{"formula": "monoclinic Sn5HgSe6", "sg": "C2/m", "case": "Bi dopant on a Sn site (Bi_Sn) (site 1 of 3), 1-in-15 replacement", "xc": "HSE12s", "N(E) within ~0.4 eV of EF [states/eV per atom]": 0.185}
{"formula": "rhombohedral Y8SiAs4S3", "sg": "R-3m", "case": "Bi dopant on an As site (Bi_As) (site 1 of 2), 1-in-8 replacement", "xc": "r2SCAN+D3(BJ)", "N(E) within ~0.4 eV of EF [states/eV per atom]": 0.229}
{"formula": "Mg3IrZn8", "sg": "P3m1", "case": "Ag substituting for Mg (next to 4 Mg and 12 Zn), 1 in 9", "xc": "vdW-DF", "N(E) within ~0.4 eV of EF [states/eV per atom]": 0.236}
{"formula": "tetragonal Hf4CN3", "sg": "P4/mmm", "case": "neutral C-site vacancy (V_C), simulation box of 32 atoms", "xc": "r2SCAN", "N(E) within ~0.4 eV of EF [states/eV per atom]": 0.273}
{"formula": "hexagonal Ti5Si3O", "sg": "P63/mcm", "case": "Zr dopant on a Ti site (Zr_Ti) (8-fold site), Zr doping level: 5%", "xc": "r2SCAN+D3(BJ)-ATM", "N(E) within ~0.4 eV of EF [states/eV per atom]": 0.503}
{"formula": "rhombohedral Sr2IrGe", "sg": "R3m", "xc": "r2SCAN", "N(E) within ~0.4 eV of EF [states/eV per atom]": 0.762}
{"formula": "monoclinic La5Ga2", "sg": "C2/c", "case": "In dopant on a Ga site (In_Ga), 1-in-8 replacement", "xc": "r2SCAN+SOC", "remark": "doubtful: the cells may differ in a second way, such as a distortion that only some of them made, so their differences needn't come from the stated change", "N(E) within ~0.4 eV of EF [states/eV per atom]": 1.069}
{"formula": "RuTlOCl4", "case": "sheet", "xc": "PBEsol", "N(E) within ~0.4 eV of EF [states/eV per atom]": 0.434}
{"formula": "monoclinic Ti5Co2", "sg": "C2/c", "xc": "BEEF-vdW", "remark": "doubtful: the average over energy may be far from the value at the Fermi level itself, and can even change the other way", "N(E) within ~0.4 eV of EF [states/eV per atom]": 1.114}
{"formula": "Zr2Zn3Al3", "sg": "Pmmm", "case": "Sc substituting for Zr, 1 in 8", "xc": "PBEsol", "N(E) within ~0.4 eV of EF [states/eV per atom]": 0.297}
{"formula": "tetragonal ordered PdGe0.5Si0.5", "sg": "P4mm", "case": "Ag dopant on a Pd site (Ag_Pd) (10-fold site), 1-in-16 replacement", "xc": "r2SCAN", "N(E) within ~0.4 eV of EF [states/eV per atom]": 0.300}
{"formula": "Ni4AlGe", "sg": "Pmc21", "xc": "OFR2", "N(E) within ~0.4 eV of EF [states/eV per atom]": 0.536}